We ran r²SCAN+rVV10//rev-vdW-DF2 on adsorbed Ru(CH2CHCCH2) on Ru(10-15) (remark: the same calculation in rev-vdW-DF2 missed its lab check) and found that its formation energy, ΔE_form, using solid Ru, CH4 gas and H2 gas as references is 3.17 eV.
When the reaction O-H* + Hf(NO3)4 → O-Hf(NO3)3* + HNO3 on amorphous TiO2 with 4.1 OH per nm² (1.46 nm² cell) is calculated with ωB97M-V//r²SCAN+rVV10 (remark: not checked against measurements; one patch of a glass that a learned potential made), the energy change of reaction from isolated reactants to adsorbed products is -1.04 eV, the reaction energy from the separated reactants to the separated products is -0.14 eV and the reaction energy for desorption of the gaseous product is 0.90 eV.
We ran harmonic transition-state theory on r²SCAN+rVV10//rev-vdW-DF2 on the reaction Zn(C2H5)2* + IrF6* → Zn(C2H5)2F* + IrF5* on Ir(111) (remark: the same calculation in rev-vdW-DF2 missed its lab check on barriers; the path may rise further; only an estimate, as no saddle converged; a reactant or product has no intact minimum) and found that its lg(kf/s⁻¹) at 200 °C, site-normalised, unit coverages is 7.9, its lg(kf/s⁻¹) at 300 °C, site-normalised, unit coverages is 8.7 and its lg(kf/s⁻¹) at 400 °C, site-normalised, unit coverages is 9.3.
When the reaction Al(C2H5)2(Cp)* → Al(C2H5)(Cp)* + C2H5* on Al/Co-terminated CoAl(110) is calculated with harmonic transition-state theory on RPBE//rev-vdW-DF2 (remark: the program warned about an electronic state), the log10(kf/s⁻¹) at 200 °C is 12.5, the log10(kf/s⁻¹) at 300 °C is 12.5, the log10(kf/s⁻¹) at 400 °C is 12.6, the log10 of the reverse reaction rate per site in s⁻¹ at unit coverages and 300 °C is 8.3 and the log10 of the reactive sticking coefficient at 300 °C is -0.7.
When interstitial hydrogen next to nitrogen substituting for oxygen in hafnon (hafnium(IV) silicate) (charge -1, spin 1/2, about C1 symmetry, nucleus: O with 1 Si at 1.61 Å and 2 Hf at 2.21 Å, 2.21 Å from the atom with the most spin) is calculated with HSE06 hybrid DFT (remark: this charge is never the stable one), the smallest-magnitude principal value of the ¹⁷O hyperfine tensor is 3.26 MHz, the intermediate-magnitude principal value of the ¹⁷O hyperfine tensor is 7.83 MHz, the ¹⁷O A-tensor eigenvalue of largest magnitude is 8.36 MHz and the core contribution to the ¹⁷O Fermi contact term is 0.12 MHz.
We ran ωB97X-D3(BJ) on gaseous ZnEtCl (name: chloro(ethyl)zinc) and found that its Hirshfeld partial charge on zinc is 0.51 e, its total Hirshfeld charge of the C₂H₅ ligand is -0.19 e and its Hirshfeld partial charge on chlorine is -0.33 e.
We ran PBE0-D3(BJ)//ωB97X-D3(BJ) on the gas-phase ion-pair formation e⁻ + SiCl3(NEtMe) → SiCl3⁻ + NEtMe⁺ (rearranged) + e⁻ (remark: not checked against measurements) and found that its thermodynamic energy threshold E_thr at 0 K is 6.41 eV.
When the dissociation of Mo(NH3)(CO)* into Mo(NH3)* and CO* on Mo/N-terminated β-Mo2N(001) is calculated with optB88-vdW//rev-vdW-DF2 (remark: this method puts whole depositions too far uphill), the reaction energy relative to isolated adsorbed species, without coadsorbate interactions is 0.23 eV.
When Co_Cu at the (101)[010] symmetric tilt grain boundary in θ-CuAl2 (solute coverage of one atom per 0.92 nm²) is calculated with DFT (PBEsol) (remark: not checked against measurements; a lower structure of the clean boundary exists), the segregation energy at the most stable site, relative to a substitutional site in bulk CuAl2 (negative = favorable segregation) is -0.19 eV.
We ran rev-vdW-DF2 on SiH2Cl adsorbed on the Si-terminated C54 TiSi2(111) surface and found that its smallest bond length between Si of the adsorbate and Ti of the surface is 2.67 Å, its shortest silicon-silicon bond from adsorbate to surface is 2.83 Å, its length of the Si–H bond in the adsorbed state is 1.50 Å and its length of the Si–Cl bond in the adsorbed state is 2.15 Å.
When the gas-phase dissociation Me2SO2 → CH3SO2 + CH3 (parent molecule: dimethyl sulfone) is calculated with PBE0-D3(BJ)//ωB97X-D3(BJ) (remark: not checked against measurements), the bond cleavage energy at 0 K is 2.92 eV.
When a-In-Ga-Zn-O (In:Ga:Zn = 2:3:1) containing an H_i defect (structure 6, 174 atoms per cell, EF = EC, μ = ½E(H2)) is calculated with HSE06 (relaxed in HSE06) (remark: a learned potential made the glass; not checked against measurements; includes a lasting rearrangement of the glass), the ΔEf of OH adjacent to two trapped electrons at its lowest-energy site (q = -1) is -0.63 eV.
We ran r²SCAN ΔSCF on r²SCAN+rVV10 geometries on an O atom (in C3H7AlO; bonded to C and Al; accepting an H bond from O) of the adsorbed product of the step O-AlMe(OiPr)* + H → O-Al(OiPr)* + CH4 (earlier: AlMe2(OiPr) monomer binds at O-H and loses Me as CH4) on α-cristobalite SiO2(101) with 4.9 single silanols per nm² (coverage 0.61 per nm²) (remark: its lab check passed, but had no case like this; the product may have lower forms) and found that its BE(O 1s) relative to E_vac of the surface prior to adsorption (single-line experimental calibration) is 536.76 eV, its O 1s BE shift from the substrate signal is -1.21 eV, its O 1s initial-state shift vs. the substrate line is -0.83 eV and its O 1s core-level shift from the substrate line (final-state part only) is -0.38 eV.
When the reaction SiBr3CH3* → SiBr2CH3* + Br* on Mo(110) is calculated with RPBE//rev-vdW-DF2 (remark: not checked against measurements), the reaction energy relative to isolated adsorbed species, without coadsorbate interactions is -1.09 eV.
We ran LAK on r²SCAN geometries on an O atom (bonded to 3 In and 1 Zn; 2.80 Å from the defect) at an O vacancy (charge +2; the missing O was bonded to 4 In; nearest metals In at 2.1 Å, In at 2.2 Å, In at 2.4 Å, In at 2.8 Å and In at 3.6 Å) in a-In-Zn-O (cation ratio In:Zn = 5:1) (remark: such values missed their lab check; a learned potential made the glass) and found that its ¹⁷O quadrupole coupling C_Q (eQV_zz/h) is 4.55 MHz.
We ran rev-vdW-DF2 on CH2C(CH)N* → CHC(CH)N* + H* on the Si-terminated CoSi2(111) surface (remark: this method missed its lab check) and found that its reaction barrier measured from the adsorbed reactant is 1.05 eV.
When the removal of one surface atom as SiCl(g) on Si(111), with one Cl on each top Si atom (1.15 nm² cell) is calculated with RPBE//r²SCAN+rVV10 (remark: not checked against measurements; an upper bound), the lowest-energy removal cost among the sites examined, any ligands taken off the surface is 4.87 eV.
When the F_O defect in amorphous InGaZnO4 with a low mass density of 5.24 g cm⁻³ (host O site (original neighbors: Ga 1.82 Å, Zn 1.90 Å, In 2.11 Å), Fermi level: CBM, references: 1/2 F2, 1/2 O2) is calculated with HISS (remark: a learned potential made the glass; not checked against measurements; one site in one model), the formation energy at charge +1 is -0.16 eV and the formation energy at charge -1 is -0.08 eV.
When polar orthorhombic (Pca21) HfO2 with 50% Zr on the cation sites, the dopants filling adjacent cation planes in turn, normal to the b axis (variable-cell relaxation to zero stress, Hf16Zr16O64 supercell) is calculated with r²SCAN+rVV10, the ECN(Zr) is 6.8, the mean bond length around Zr is 2.146 Å, the ECN(Hf) is 6.8, the mean bond length around Hf is 2.132 Å, the ECN(O) is 3.4 and the mean bond length around O is 2.138 Å.
We ran harmonic transition-state theory on RPBE//rev-vdW-DF2 on the reaction Al(CH3)2Cl* + IrF6* → Al(CH3)2ClF* + IrF5* on Al/Ir-terminated IrAl(110) (remark: further bonds break past the saddle) and found that its log10 of the reverse reaction rate per site in s⁻¹ at unit coverages and 300 °C is -10.5.
We ran a collision-limit estimate on ωB97M(2)//PBE0-D3(BJ) on the gas-phase reaction ReCp(CO)2(py) → ReCp(CO)2 + pyridine (py: pyridine) (remark: not checked against measurements) and found that its upper limit of log10 k∞ (k∞ in s⁻¹) at 200 °C is -3.3, its upper limit of log10 k∞ (k∞ in s⁻¹) at 300 °C is 0.6 and its upper limit of log10 k∞ (k∞ in s⁻¹) at 400 °C is 3.3.
When boron substituting for silicon in β-carborundum (3C polytype, charge 0, spin 1/2, about C3v symmetry, nucleus: Si with 4 C at 1.88 to 1.91 Å, 4.9 Å from the atom with the most spin, mean of 3 alike) is calculated with DD-PBE0 on HSE06 geometries (remark: the isotropic part lacks core polarization), the isotropic part of the ²⁹Si hyperfine tensor is -4.11 MHz and the ²⁹Si anisotropic hyperfine parameter b (with A∥ = a + 2b) is -2.35 MHz.
We ran B2GP-PLYP-D3(BJ)//ωB97X-D3(BJ) on the gas-phase dissociation InMe2(NCO) → InMe(NCO) + CH3 (remark: not checked against measurements) and found that its bond cleavage energy at 0 K is 2.61 eV.
We ran HSE06 ΔSCF on r²SCAN+rVV10 geometries on a surface Hf atom (bonded to 6 O, and to N of the adsorbate; 1.9 Å below the adsorbate-free surface's top heavy atom) beside intact adsorbed NF3 on hydroxylated monoclinic HfO2(-111) surface (2.3 terminal OH/nm², 2.3 bridging OH/nm²) (θ = 0.76 nm⁻²) (remark: its lab check passed, but had no case like this; its calibration, in a metal, may not carry over; at best metastable, as a reacted form is lower; less sure for a transition metal in a compound) and found that its BE(Hf 4f7/2) relative to E_vac of the surface prior to adsorption (single-line experimental calibration) is 21.52 eV.